DFT results

With DFT-HSE06, we obtain for an O vacancy with added 2 F near the interface of SiO2 on the polar faces of 4H-SiC (depth 0.9 Å in a-SiO2 from interface 1, on Si-face 4H-SiC (0001)) (remark: one site in one model; shallow levels aren't counted) a stable charge state across the 4H-SiC band gap of 0.00 e. Calculations on the reaction MoCl5 → MoCl4* + Cl* at a full inhibitor layer of butanal (bound by butanal → C4H7O* + ½ H2; 3.8 per nm²) on bare ruthenium(0001) (1.57 nm² surface unit cell) with rev-vdW-DF2//r²SCAN+rVV10 (remark: not checked against measurements; a higher saddle may lie on the way; from a constrained structure, not a true saddle; the inhibitors move aside, over an unknown barrier; the top may be a constrained point on the way into the layer) yield a transition-state energy relative to the separated reactants of -1.00 eV and a ΔE_TS, inhibited minus uninhibited surface, each at its best site of 4.08 eV. Calculations on the ligand transfer F* + HCOOH → HCOO* + HF, which hands HCOO to a top Ga atom (originally bonded to 3 F and 2 O) on fluorinated β-Ga2O3(010), with 11.6 F per nm² (1.37 nm² cell) with transition-state theory on ωB97M-V//r²SCAN+rVV10 (remark: r2SCAN+rVV10 missed its lab check on barriers; a lower path may exist; the barrier may be largely the molecule's release from another site; the saddle may be that of another motion; the surface is metastable, as it has a lower form) yield a log10 k_ads→TS (s⁻¹) at 150 °C, adsorbed state as reactant of -1.3, a log10 k_ads→TS (s⁻¹) at 250 °C, adsorbed state as reactant of 1.4 and a log10 k_ads→TS (s⁻¹) at 350 °C, adsorbed state as reactant of 3.3. With transition-state theory on ωB97M-V//r²SCAN+rVV10, we obtain for the reaction Ru(tmm)(CO)3 → Ru(tmm)(CO)2* + CO (Ru(tmm)(CO)3 = tricarbonyl(trimethylenemethane)ruthenium) at a full inhibitor layer of methanesulfonic acid (bound by MeSO3H + NH2* → CH3SO3* + NH3; 3.4 per nm²), less one molecule per cell, on amorphous Si3N4 with 4.3 NH2 and 4.3 NH per nm² (1.16 nm² cell, gas at 10 Pa) (remark: not checked against measurements; an unconfirmed saddle; its edge-sharing tetrahedra may be unusually reactive; one patch of a glass that a learned potential made; the slab has a lower form; with estimated vibrations) a log10 of the forward rate constant from the adsorbed state (s⁻¹) at 250 °C of -3.3. With dielectric-dependent range-separated hybrid r²SCAN, we obtain for an extra Ni atom on the surface of free-standing pentagonal monolayer PdSe2 (remark: such values missed their lab check) a (+1/0) CTL above the VBM of -0.01 eV, a (+1/0) CTL below the CBM of 2.81 eV, a vacuum-referenced (+1/0) charge transition level of -6.31 eV, a (0/−1) CTL above the VBM of 2.00 eV, a (0/−1) CTL below the CBM of 0.81 eV and a vacuum-referenced (0/-1) charge transition level of -4.30 eV. Calculations on Al(N(CH3)2)2(iPr-amd) adsorbed on Al/Co-terminated CoAl(110) (iPr-amd: N,N'-diisopropylacetamidinate) with RPBE//rev-vdW-DF2 (remark: the same calculation in rev-vdW-DF2 missed its lab check) yield a ΔE_ads (negative for stable adsorption) of 0.51 eV and a formation energy relative to Al(s), CH4(g), NH3(g) and H2(g) of 12.23 eV. Calculations on oxygen interstitial (O_i) in a-In-Ga-Zn-O with In:Ga:Zn = 3:1:2 (at a site where it rests at charge 0 as a peroxide ion, with O bonded to Ga at 1.95 Å, Zn at 2.38 Å, and O bonded to Zn at 1.98 Å, In at 2.40 Å, In at 2.50 Å) with DFT-HSE06 (remark: a learned potential made the glass; not checked against measurements, and a related check on crystals missed; a single hole may be bound too weakly; one site in one model; includes a lasting rearrangement of the glass) yield a correlation energy U including structural relaxation of -0.86 eV. Calculations on the band of the Si-H stretch of SiH bonded to Ge and two Si (one mode per cell) at the reacting site before the step Cl* + H* → HCl(g) (at two bonded surface atoms (Ge-Cl and Ge-H)) on otherwise H-covered Si(110) (1.3 nm² cell) with rev-vdW-DF2 (remark: not checked against measurements) yield an infrared intensity per cell for polarization perpendicular to the surface of 5.6 km/mol. Calculations on interstitial Al in zinc-blende ZnSe (F-43m) with DD-RSH-CAM (remark: this charge state isn't settled) yield a d_NN(Al–Se) at q = +3 of 2.37 Å. With r²SCAN+rVV10//rev-vdW-DF2, we obtain for the reaction CH2NC* + O* → CHNC* + OH* on Mo(111) (remark: the same calculation in rev-vdW-DF2 missed its lab check) a barrier height from the separately adsorbed reactants of 1.10 eV. Calculations on Rh6ScP4 (P-6) (at the r2SCAN equilibrium geometry) with r²SCAN + Boltzmann transport with a constant mean free path (remark: not checked against measurements) yield a transverse orbital magnetoresistance Δρ/ρ at Bλ = 100 T nm (averaged over three axes) of 1.1 %, a transverse orbital magnetoresistance Δρ/ρ at Bλ = 1000 T nm (averaged over three axes) of 31 %, a longitudinal orbital magnetoresistance Δρ/ρ at Bℓ = 100 T nm, averaged over three axes of 0.46 % and a longitudinal orbital magnetoresistance Δρ/ρ at Bℓ = 1000 T nm, averaged over three axes of 11 %. With ωB97M-V/SMD//B3LYP-D4, we obtain for aqueous-phase scission of the gallium–nitrogen bond in Ga(OH)2(H2O)-NHGa(OH)2(H2O) (a molecular model for GaN) by H2SO4 (route starting with metal binding of the new group, in 1 M pre-associated etchant with 3 extra explicit solvent waters) (remark: this method missed its lab check; the metal has fewer neighbors than in many solids, so may react far more easily than its film; the metal may hold too few waters; ωB97M-V's barriers on metals are below measured ones; forms with a further bridge, which can be much lower, were left out) a gas-phase ΔE_el part of the activation Gibbs energy at 25 °C of 3.0 kJ/mol, an implicit solvation term in ΔG‡ (25 °C) of 73.1 kJ/mol, a ZPE contribution to ΔG‡ at 25 °C of -8.3 kJ/mol, a thermal enthalpy contribution to the Gibbs free energy of activation at 25 °C of 2.2 kJ/mol and an entropic barrier −TΔS‡ at 25 °C of -5.1 kJ/mol. With transition-state theory on ωB97M-V, we obtain for the gas-phase reaction AlBr3 + H2S → AlBr2(SH) + HBr (remark: not checked against measurements; the saddle lies below the separated products; the barrier from the reactants' complex may be much higher) a decadic logarithm of the rate per molecule (s⁻¹) at T = 200 °C with 100 Pa of the co-reactant of 0.5, a decadic logarithm of the rate per molecule (s⁻¹) at T = 300 °C with 100 Pa of the co-reactant of 0.9 and a decadic logarithm of the rate per molecule (s⁻¹) at T = 400 °C with 100 Pa of the co-reactant of 1.2. Calculations on cadmium on a lattice site in cubic diamond (carbon) (1 × 10^20 defects per cm^3, each with charge +1 and 3 unpaired electrons, no phonon scattering by free carriers) with PBEsol (partly with r²SCAN force constants) + T-matrix and Boltzmann transport (remark: the same calculation in r2SCAN missed its lab check on dopants that give free carriers; leaves out scattering by the defect's spin or reorientation; from a small supercell, whose images affect the defect strongly) yield a phonon thermal conductivity at 300 K with the defect's mass mismatch but unchanged force constants of 534 W m-1 K-1 and a lattice thermal conductivity at 300 K with defect scattering from force-constant changes only of 754 W m-1 K-1. Calculations on a C atom (in C6H15O3Si; bonded to 3 H and C; 5.3 Å above the adsorbate-free surface's top heavy atom; one of 2 alike) of reacted Si(OEt)4 (split into C6H15O3Si (on Ir and O) and C2H5O (on Ir)) on Ir(111) with a quarter monolayer of O adsorbed at fcc hollows in a (2×2) pattern (surface concentration Γ = 0.98 nm⁻²) with PBEsol ΔSCF on r²SCAN+rVV10 geometries (remark: its lab check passed, but had no case like this; other products may be lower; the hole is probably overscreened in this small cell; a charge-transfer final state, so the main line may lie higher) yield a BE(C 1s) relative to the Fermi edge with single-line experimental calibration of 285.34 eV. Calculations on an F atom (bonded to Xe, and to Al of the surface) of intact adsorbed XeF2 on amorphous Al2O3 with 7.2 OH groups/nm² (surface concentration Γ = 0.90 nm⁻²) with r²SCAN on r²SCAN+rVV10 geometries (remark: one small patch, and a learned potential made the glass; the surface is metastable, as it has a lower form; at best metastable, as a reacted form is lower) yield a Bader effective charge of fluorine in the ground state of -0.71 e. With RPBE+D4, we obtain for diffusion of the Si self-interstitial in bulk C54 TiSi2 (remark: the same calculation in r2SCAN missed its lab check) a migration energy of 0.13 eV. With r²SCAN+rVV10//rev-vdW-DF2, we obtain for the reaction CH3CH2CH2CH3* → CH3CH2CH2CH2* + H* on Ru/Si-terminated CsCl-type RuSi(110) (remark: not checked against measurements) a reaction energy with each species adsorbed separately of 0.56 eV. With r²SCAN+rVV10, we obtain for a zero-bias MIM junction of FE Hf0.5Zr0.5O2(111) (Pca2_1) with Ru(0001) on both sides (6 cation planes thick, ordered alloy, hcp Ru strained to fit the film, abrupt single-domain model, polarization counted from cubic fluorite, with 1/4 O removed for each outermost cation at its top interface, polarized away from the top interface) (remark: not checked against measurements) an out-of-plane electric field in the film (negative when opposite to the polarization) of 2.5 MV/cm. With RPBE-D3//r²SCAN+rVV10, we obtain for Co(EtCp)2 adsorbed on α-cristobalite SiO2(101) with 4.9 single silanols per nm² (molecular adsorbate, areal density 0.61 nm⁻²) (remark: the same calculation in r2SCAN+rVV10 missed its lab check) a binding energy to the surface (negative if bound) of -0.79 eV. Calculations on a vacancy on the oxygen sublattice paired with an interstitial hydrogen atom in HZO (Pc) (chemically ordered alloy, most stable configuration at every charge state) with DFT-r2SCAN (remark: the supercell may bias an open shell's anisotropy; not checked against measurements) yield a lowest of the three principal elastic dipole components, charge -2, Fermi level pinned to the VBM (positive = lattice dilation) of -4.4 eV, an intermediate principal double-force moment of the defect (elastic dipole, positive = expansive), charge -2, Fermi level at the top of the valence band of 2.0 eV and a largest principal elastic dipole component, q = -2, Fermi level referenced to and set at the VBM (positive sign for lattice dilation) of 11.4 eV. Calculations on the gas-phase reaction W(C6H6)(CO)3 → W(CO)3 + C6H6 with r²SCAN-D4//PBE0-D3(BJ) (remark: not checked against measurements) yield a BDE at 298 K of 307.9 kJ/mol. Calculations on Cp adsorbed on W(110) with RPBE//rev-vdW-DF2 (remark: the same calculation in rev-vdW-DF2 missed its lab check) yield a formation energy relative to CH4(g) and H2(g) of 5.33 eV. With r²SCAN on r²SCAN+rVV10 geometries, we obtain for a surface Ti atom (bonded to 5 N, and to N of the adsorbate; 0.1 Å below the adsorbate-free surface's top heavy atom) beside intact adsorbed NMe3 on clean TiN(100) (surface concentration Γ = 0.86 nm⁻²) a Bader effective charge of titanium in the ground state of 1.86 e and a net Bader charge of the core-ionized titanium atom, core-hole charge included of 1.48 e.